DFT results

| compound | case | theory | spin-up minus spin-down electron count in the atom's Voronoi cell [electrons] |
|---|---|---|---|
| diamond cubic Si | In_Si–Fe_i center, charge +1, spin 2, about Cs symmetry, nucleus: In with 4 Si at 2.50 to 2.65 Å and 1 Fe at 2.77 Å, part of the defect, 2.77 Å from the atom with the most spin | r2SCAN on HSE06 geometries | 0.085 |